Lu6WO12 [R-3] was studied in DFT (PBEsol), where its calculated VBM–CBM gap equals 2.63 eV. Within PET-MAD-S 1.6 (machine-learned potential), SrPdZnAs2 [I-4m2] (remark: without LO-TO splitting) is found to have a highest-frequency Γ mode without LO–TO splitting of 181 cm⁻¹. Within GAM, CsGeBi [P63mc] is found to have a mean atomic volume of 43.6 Å^3/atom. Within PBEsol+SOC, Mn2CoS2O4 [Cm] (-1.6% uniaxial strain along [010]) is found to have a magnetic moment per atom of 0.58 μ_B/atom. Within DFT (LDA), CoNi2 [Cmcm] (remark: doubtful: it includes the strain energy of another functional's geometry) is found to have a formation energy of 0.01 eV per atom. beta-SnSe [Cmcm] (+2% uniaxial strain along [001], other dimensions held) was studied in rev-vdW-DF2, where its hole conductivity effective mass (directional harmonic mean) equals 0.086 mₑ, its E_strain equals 2.407 meV per atom and its σ (uniaxial, tension positive) equals 1.457 GPa. When unstrained SnSe (orthorhombic, Pnma) is measured, the hole mass is 0.15 m_e (density-of-states). Within DFT (r2SCAN), KAgCl3 [R-3c] (ε_biax = +1.6% in the (0001) plane) is found to have a calculated VBM–CBM gap of 0.00 eV. Within DFT (r2SCAN), MnPd2Pt9 [P4/mmm] is found to have a mean atomic volume of 15.1 Å^3/atom. Within MACE-MPA-0 (machine-learned potential), AgCa2AlTe4 [I-42m] is found to have a lowest q = 0 optical phonon frequency ν_opt (minus sign if imaginary) of 16.68 cm⁻¹. Within DFT (r2SCAN), Cu2HgSnS2Se2 [C2] is found to have a lattice constant a of 12.55 Å, a unit-cell parameter b of 5.720 Å, a c-axis lattice parameter of 5.734 Å, a ρ of 6.040 g/cm³, a mean NN distance of 2.385 Å and a conventional unit cell angle β of 116.7 °. Within MACE-MPA-0 (machine-learned potential), CdZn3Se3Te [R3m] is found to have a G_Hill of 19.93 GPa, a Young's modulus (Voigt–Reuss–Hill average) of 52.57 GPa, a C11 of 79.54 GPa, a C12 of 34.08 GPa, a C13 of 29.36 GPa and a C33 of 90.88 GPa. Within HSE06+D3(BJ), C3H7NO2Se [P212121] is found to have an electron effective mass m* of 1.74 mₑ.